HfZr2Pt3Zn3 [Amm2] by rSCAN (remark: doubtful: it includes the strain energy of another functional's geometry) -> excess enthalpy over a mechanical mixture of P-62m ZrPtZn and P-62m HfPtZn -0.064 meV atom⁻¹